Computed values

a-Si₃N₄ slab terminated by NH₂ (4.3 nm⁻²) and NH (4.3 nm⁻²), reaction [C5H7O2]* + HfCp(OMe)3 → OMe* + [C5H7O2]Hf(C5H5)(OMe)2 (HfCp(OMe)3 = (cyclopentadienyl)trimethoxohafnium) at a full inhibitor layer of acetylacetone (enol) (bound by Hacac + NH2* → C5H7O2* + NH3; 3.4 per nm²), in-plane cell area 1.16 nm²
functional: r2SCAN+rVV10
remark: not checked against measurements; from a constrained structure, not a true saddle; its edge-sharing tetrahedra may be unusually reactive; one patch of a glass that a learned potential made; the slab has a lower form
E_TS − E(separated reactants): 3.40 eV
E_TS − E_IS, with the adsorbed state as initial state (IS): 4.27 eV

a-Al₂O₃ with a surface OH coverage of 7.2 per nm², reaction O-H* + MoF6 → O-MoF5* + HF at a full inhibitor layer of acetic acid (bound by AcOH + OH* → C2H3O2* + H2O; 5.4 per nm²), in-plane cell area 1.11 nm²
functional: r2SCAN+rVV10
remark: not checked against measurements; from a constrained structure, not a true saddle; one patch of a glass that a learned potential made; the constraint may raise the top; the reference layer relaxed to a lower form; the slab has a lower form; the true top may be higher
E_TS − E(separated reactants): 2.21 eV
E_TS − E_IS, with the adsorbed state as initial state (IS): 2.90 eV
ΔE_TS, inhibited minus uninhibited surface, each at its best site: 3.46 eV

bare Ru(0001), reaction [C6H17N2Si]* + HfCl4 → Cl* + [C6H17N2Si]HfCl3* at a full inhibitor layer of bis(dimethylamino)dimethylsilane (bound by SiMe2(NMe2)2 → SiC6H17N2* + ½ H2; 1.9 per nm²), 1.57 nm² cell
functional: optB88-vdW//r2SCAN+rVV10
remark: not checked against measurements; from a constrained structure, not a true saddle; the constraint may raise the top
E_TS − E(separated reactants): 0.26 eV
E_TS − E_IS, with the adsorbed state as initial state (IS): 1.11 eV

a-Si₂N₂O, reaction Si-O + HCl → Si-Cl + H-O of one molecule with one Si-O bond, lowest obtained in a survey of bonds of the same type
functional: r2SCAN on r2SCAN+rVV10 geometries
remark: barely checked against measurements; a learned potential made the glass; probably about 0.2 eV too low, to judge by coupled cluster on molecules; the molecule may have easier ways to react; the attacked bond doesn't fully break
saddle-point energy (isolated molecule + pristine glass taken as zero): 0.71 eV

amorphous SiO2 with 4.1 OH per nm², reaction O-[C5H15N2Si]* + Hf(NMe2)4 → O-Hf(NMe2)3* + [C5H15N2Si]NMe2 (Hf(NMe2)4 = tetrakis(dimethylamido)hafnium) at a full inhibitor layer of tris(dimethylamino)(methyl)silane (bound by SiMe(NMe2)3 + H* → SiC5H15N2* + C2H7N; 1.4 per nm²), 1.45 nm² cell
functional: rev-vdW-DF2//r2SCAN+rVV10
remark: not checked against measurements; from a constrained structure, not a true saddle; one patch of a glass that a learned potential made; the slab has a lower form; the true top may be higher
E_TS − E(separated reactants): 0.81 eV
E_TS − E_IS, with the adsorbed state as initial state (IS): 1.63 eV

PSG with a cation fraction P/(P + Si) of 1/9 (model Si₃₂P₄O₇₄), reaction Si-O + H2O → Si-OH + H-O of one molecule with one Si-O bond, at a typical Si–O–Si linkage of 161°, breaking bond 1.6 Å, target Si bonded to 4 O, leaving O to 2 Si
functional: r2SCAN on r2SCAN+rVV10 geometries
remark: barely checked against measurements; the glass is a bond-switching model; probably about 0.2 eV too low, to judge by coupled cluster on molecules
saddle-point energy (isolated molecule + pristine glass taken as zero): 1.56 eV
E_a (from the molecule's lowest state next to the bond): 1.81 eV

a-HfO₂ with a surface OH coverage of 6.7 per nm², reaction O-H* + Ru(tmm)(CO)3 → O-Ru(CO)3(tmm·H)* (Ru(tmm)(CO)3 = tricarbonyl(trimethylenemethane)ruthenium) at a full inhibitor layer of acetylacetone (enol) (bound by Hacac + OH* → C5H7O2* + H2O; 3.3 per nm²), less one molecule per cell,, in-plane cell area 1.19 nm²
functional: r2SCAN+rVV10
remark: not checked against measurements; a higher saddle may lie on the way; an unconfirmed saddle; one patch of a glass that a learned potential made
E_TS − E(separated reactants): 1.26 eV
E_TS − E_IS, with the adsorbed state as initial state (IS): 1.78 eV
ΔE_TS, inhibited minus uninhibited surface, each at its best site: 0.97 eV

bare W(110), reaction HfCl4 → HfCl4* (between the inhibitors) at a full inhibitor layer of butyl(dimethylamino)dimethylsilane (bound by SiMe2(nBu)(NMe2) → SiC8H20N* + ½ H2; 2.0 per nm²), less one molecule per cell,, 1.48 nm² cell
functional: optB88-vdW//r2SCAN+rVV10
remark: not checked against measurements; the top may be a constrained point on the way into the layer
E_TS − E(separated reactants): -0.59 eV
E_TS − E_IS, with the adsorbed state as initial state (IS): 0.12 eV

pristine Mo(110), reaction MoCl5 → MoCl4* + Cl* at a full inhibitor layer of HCOOH (bound by HCOOH → CHO2* + ½ H2; 7.2 per nm²), less one molecule per cell,, in-plane cell area 1.54 nm²
functional: r2SCAN+rVV10
remark: not checked against measurements; from a constrained structure, not a true saddle; the inhibitors move aside, over an unknown barrier
E_TS − E(separated reactants): -1.79 eV
E_TS − E_IS, with the adsorbed state as initial state (IS): 1.00 eV

bare TiN(100), reaction Ru(EtCp)(dmpd) → Ru(dmpd)* + EtCp* (Ru(EtCp)(dmpd) = (2,4-dimethylpentadienyl)(ethylcyclopentadienyl)ruthenium) at a full inhibitor layer of aniline (bound by aniline → C6H6N* + ½ H2; 4.5 per nm²), 1.78 nm² cell
functional: optB88-vdW//r2SCAN+rVV10
remark: not checked against measurements; a structure isn't fully relaxed; a surface atom is drawn up, over an unknown barrier; from a constrained structure, not a true saddle; its electronic state is in doubt
E_TS − E(separated reactants): 4.93 eV
E_TS − E_IS, with the adsorbed state as initial state (IS): 5.63 eV
ΔE_TS, inhibited minus uninhibited surface, each at its best site: 4.74 eV

pristine Cu(111), reaction Hf(NMe2)4 → C8H23HfN4* + H* (by C-H scission; Hf(NMe2)4 = tetrakis(dimethylamido)hafnium) at a full inhibitor layer of 1,2,4-triazole (bound by triazole → C2H2N3* + ½ H2; 5.4 per nm²), in-plane cell area 1.48 nm²
functional: rev-vdW-DF2//r2SCAN+rVV10
remark: not checked against measurements; the inhibitors move aside, over an unknown barrier
E_TS − E(separated reactants): -0.41 eV
E_TS − E_IS, with the adsorbed state as initial state (IS): 1.37 eV
E(adsorbed products) − E(separated reactants): -1.73 eV

Si₄₀C₄₄H₆₀ model of a-SiC:H at 42 at% H, reaction Si-C + HF → Si-F + H-C of one molecule with one Si-C bond, for cleavage of one typical Si–C bond of length 1.92 Å, Si center bound to 4 C, departing C bound to 2 H and 2 Si, angles at C of 103°, 109° and 120° to the bond
functional: rev-vdW-DF2 on r2SCAN+rVV10 geometries
remark: barely checked against measurements; the glass is a bond-switching model; probably about 0.2 eV too low, to judge by coupled cluster on molecules; the highest of 2 saddles
saddle-point energy (isolated molecule + pristine glass taken as zero): 1.92 eV
E_a (from the molecule's lowest state next to the bond): 1.38 eV